First-principles data

Calculations on SiHF adsorbed on the Si-terminated HfSi(210) surface (b < c < a) with rev-vdW-DF2 yield a shortest bond from adsorbate F to surface Hf of 2.22 Å, a shortest bond from adsorbate Si to surface Si of 2.46 Å, a shortest bond from adsorbate Si to surface Hf of 2.61 Å, a F-Si bond length within the adsorbate of 1.80 Å and a Si-H bond length within the adsorbate of 1.50 Å.